Calculated properties

| Compound | System | Theory | Remark | Result |
|---|---|---|---|---|
| antipolar Pbca HfO2 co-doped with 12.5% La on the cation sublattice and 6.25% F on the anion sublattice | relaxed lattice parameters and positions (zero stress), one Hf28La4O60F4 SQS, no configurational averaging | DFT-r2SCAN | not checked against measurements | shortest edge of the pseudocubic cell 5.106 Å; middle edge of the pseudocubic cell 5.168 Å; longest edge of the pseudocubic cell 5.295 Å |
| coincidence interface of Al-terminated θ-CuAl2(001) with N-terminated WC-type TaN(0001) | 3:15 coincidence cell, rotation angle 15°, TaN strained by 0.1% and -3.7% | RPBE | not checked against measurements; an idealized interface; the partner is strained, as a thick film wouldn't be; a lower structure may exist | work of cleaving inside the CuAl2, leaving its interfacial layer attached 2.02 J/m² |
| reaction MoO2(acac)2(g) + 4 HCHO(g) → Mo(s) + 2 C2H2(g) + 10 CO(g) + 9 H2(g) | acac: acetylacetonate | r²SCAN+rVV10//rev-vdW-DF2 | this method missed its lab check, putting depositions too far uphill | electronic reaction energy 18.31 eV; reaction free energy with each gas at 1 bar (200 °C) 5.29 eV; reaction free energy with each gas at 1 bar (300 °C) 3.06 eV; reaction free energy with each gas at 1 bar (400 °C) 0.81 eV |
| amorphous InGaZnO4 of low density (4.75 g/cm³) | Ga atom (bonded to 5 O; 3.87 Å from the defect) at interstitial H (charge +1; as a hydroxyl; nearest metals Zn at 2.5 Å, In at 2.6 Å, Zn at 2.6 Å, In at 2.8 Å and In at 3.0 Å) | HSE06 on r²SCAN geometries | such values missed their lab check; a learned potential made the glass | quadrupole coupling C_Q of ⁷¹Ga 7.3 MHz |